Simulation summary

Ge_i near the HfO2/SiO2/Si0.75Ge0.25(001) interface (Si0.75Ge0.25 strained to Si), 1.4 Å into the amorphous SiO2 from interface 4, the lower (001) face of Si0.75Ge0.25 against SiO2, bonded to 3 O at charge +2, bonded to 1 H + 1 O + 2 Si at charge 0 | hybrid DFT (HSE06) (remark: one site in one model; one charge is only metastable; the defect moves or rebonds away from this site; not converged with the cell's size; this method missed its lab check) | +2/0 CTL relative to the Si0.75Ge0.25 VBM -0.94 eV | trap level (+2/0) below EC of Si0.75Ge0.25 1.86 eV | E(+2/0) − EV, with EV of amorphous HfO2 2.56 eV | E_CBM(a-HfO2) − ε(+2/0) 2.99 eV | E(+2/0) − EV, with EV of amorphous SiO2 3.15 eV | E_CBM(a-SiO2) − ε(+2/0) 4.32 eV
single germanium vacancy near the boundary between SiO2 and (110) Si0.75Ge0.25 pseudomorphically strained to silicon, at a depth of 6.8 Å in the Si0.75Ge0.25 from interface 1, with 1 Ge + 3 Si as nearest neighbors | HISS (remark: one site in one model; one charge is only metastable; a nearby site is lower; a lower state of another sort isn't counted; not converged with the cell's size; the same calculation in HSE06 missed its lab check) | +1/0 CTL relative to the Si0.75Ge0.25 VBM -0.04 eV